rev-vdW-DF2 gives CHCCCH$_{2}$CHC adsorbed on the Ir (111) facet a shortest bond from adsorbate C to surface Ir of 2.00 Å and a longest C-C bond length within the adsorbate of 1.53 Å.
rev-vdW-DF2 predicts that CH2NH2 adsorbed on Al/Ir-terminated IrAl(110) has a shortest bond from adsorbate C to surface Ir of 2.15 Å, a shortest bond from adsorbate N to surface Al of 2.02 Å, a C-H bond length within the adsorbate of 1.10 Å, a C-N bond length within the adsorbate of 1.51 Å and a N-H bond length within the adsorbate of 1.03 Å.